At the r²SCAN level, a random alloy of CaZn1.2Ni3.8 (P6/mmm) shows an average Zn–Zn nearest-neighbor distance of 2.55 Å, a mean nearest-neighbor Zn–Ni bond distance of 2.46 Å and an average Ni–Ni nearest-neighbor distance of 2.44 Å.